First-principles data

With ωB97X-D3(BJ), we obtain for the transition state of the gas-phase protolysis HfF4 + CH3C(O)OH → Hf(CH3C(O)O)F3 + HF (singlet path) a distance between the Hf and F atoms of the bond being broken of 2.26 Å, a Mayer bond order of the scissile hafnium–fluorine bond of 0.35, a distance between the H and O atoms of the bond being broken of 1.40 Å, a Mayer bond order of the scissile hydrogen–oxygen bond of 0.25, a bond-forming Hf···O distance of 2.17 Å and a MBO(Hf···O) for the bond being formed of 0.75.
With ωB97X-D3(BJ), we obtain for the reactant complex of the gas-phase ligand exchange HfF4 + SiH(CH3)3 → HfHF3 + SiF(CH3)3 (singlet) a r(Hf–F) of the scissile bond of 1.92 Å, a MBO of the Hf–F bond that breaks in the reaction of 0.92, a r(Si–H) of the scissile bond of 1.52 Å, a MBO of the Si–H bond that breaks in the reaction of 0.74, a Hf–H distance (bond formed in the reaction) of 2.20 Å and a Mayer bond order (MBO) of the Hf–H bond created during the reaction of 0.18.